Computed values

NpO3 (neptunium trioxide) (space group C2/m) by r²SCAN -> heat of formation -2.86 eV per atom
LaPtZn (space group Pnma) by r²SCAN -> mean atomic volume 21.4 Å^3/atom
(0001) W2CO2 surface (space group P63/mmc) by r²SCAN -> work function 6.80 eV
Li3SbSe4 (space group P-43m) by r²SCAN+rVV10 -> mean atomic volume 30.5 Å^3/atom
Pd2Bi (space group I4/mmm) by r²SCAN -> heat of formation -0.23 eV per atom
(1B + 1Ge + 1Si)/Si(001) in geometry 385897 by our DFT code (PBEsol) -> energy relative to the initial configuration -0.39 eV
10^17.3 cm⁻³ Mg-doped InP from growth at 950 °C and anion share 0 by VASP (PBEsol with hybrid band edges) -> decimal logarithm of the hole number density per cubic centimetre 17.26, acceptor binding energy 0.0331 eV, log₁₀(solubility/cm⁻³) 19.98, supersaturation expressed as a chemical potential difference -0.659 eV
(100) PbSnI4 surface (space group C2/m) by band alignment in G0W0 (on r²SCAN's bands) -> IP (G0W0, most stable surface) 6.93 eV, EA (G0W0) 3.82 eV
KPbBr3 (potassium lead tribromide) (space group R-3) by r²SCAN+rVV10 -> magnetization M 0.00 μ_B/atom
DyGa2Te2 (space group P-3m1) by r²SCAN -> mean atomic volume 31.0 Å^3/atom
PdTa2S6 (space group C2/m) by r²SCAN+rVV10 -> magnetization M 0.00 μ_B/atom
(001) TaReO6 surface (space group C2/m) by r²SCAN+rVV10 -> valence band maximum below the vacuum level 7.55 eV
Na2Pt2O3 (space group I41/amd) by r²SCAN -> heat of formation -0.86 eV per atom
RbPd5Pb3 (space group P4/mmm) by r²SCAN -> mean atomic volume 23.5 Å^3/atom
berndtite (tin disulfide) (space group P-3m1) by HSE -> calculated E_gap 2.32 eV; vs experiment: band gap = 2.17 eV
tantalum-doped MoS2 containing 30 mol% WS2, with a dopant concentration of 10^20.7 cm⁻³, after growth in 10^−4 bar of hydrogen at 800 °C and anion share 1 followed by annealing at 675 °C by our DFT code (r²SCAN) (remark: hydrogen from H2 or its compound with the anion, whichever gives it the lower chemical potential) -> decimal logarithm of the hole number density per cubic centimetre 20.70, supersaturation expressed as a chemical potential difference 0.197 eV